Fe₈Co₂Si (C2/m) was studied in r2SCAN meta-GGA, where its net magnetic moment μ equals 2.21 μB per atom.
Within DFT (PBEsol), Pt₃Ga₂Te₂ (R-3m) is found to have a formation energy from the elements of -0.38 eV atom⁻¹.